Simulation summary

formula & symmetry & theory & remark & result \\
\hline
Ca2Mg3Ni2 & C2/m, no. 12 & r2SCAN & - & mean net atomic charge of Ca from Bader analysis 1.26 e; mean net atomic charge of Mg from Bader analysis 1.02 e; mean net atomic charge of Ni from Bader analysis -2.80 e \\
CoMg2Sn2 & C2/c, no. 15 & r2SCAN & - & computed band-gap energy 0.00 eV \\
Mn2Ru & Cmcm, no. 63 & r2SCAN & - & V_zz(Ru) 1.14 ×10²¹ V/m²; Ru-site field-gradient asymmetry parameter 0.28; magnitude of C_Q(Ru) 12.7 MHz; highest Ru NQR frequency 3.76 MHz \\
Sn2SrTe4 & Cmcm, no. 63 & r2SCAN+rVV10 & - & distance between the nearest tin and tellurium atoms 2.87 Å; NN Te–Te separation 3.01 Å; distance between the nearest strontium and tellurium atoms 3.21 Å \\
CuPd2Zn & P4/mmm, no. 123 & r2SCAN & - & imaginary part of the dielectric constant due to interband transitions at 0.5 eV 32; imaginary part of the dielectric constant due to interband transitions at 0.75 eV 28; imaginary part of the dielectric constant due to interband transitions at 1 eV 35; imaginary part of the dielectric constant due to interband transitions at 1.25 eV 32; imaginary part of the dielectric constant due to interband transitions at 1.5 eV 28; imaginary part of the dielectric constant due to interband transitions at 2 eV 17 \\
BaCa2Zn3 & P4/mmm & r2SCAN & - & imaginary part of the dielectric constant due to interband transitions at 0.5 eV 78; imaginary part of the dielectric constant due to interband transitions at 0.75 eV 43; imaginary part of the dielectric constant due to interband transitions at 1 eV 23; imaginary part of the dielectric constant due to interband transitions at 1.25 eV 14; imaginary part of the dielectric constant due to interband transitions at 1.5 eV 12; imaginary part of the dielectric constant due to interband transitions at 2 eV 9.2 \\
BaPt5Si2 & Immm, no. 71 & r2SCAN & metallic, and in good metals electrons carry most of the heat & K/G 2.29; v_l 3.96 km s⁻¹; sound velocity v_T (shear mode) 2.08 km s⁻¹; Debye sound velocity v_D 2.33 km s⁻¹; Debye temp. 266 K; minimum lattice thermal conductivity κ_min 0.66 W/mK \\
RuSc2Si2 & C2/m, no. 12 & r2SCAN & - & unscreened free-electron (Drude) plasma energy 2.03 eV; lowest unscreened intraband plasma energy over electric-field directions 1.62 eV; position of the lowest plasmon resonance 17.95 eV; solar absorptivity of the opaque material 49 %; VLT (10 nm film) 28 %; hyperbolic window width 0.00 eV \\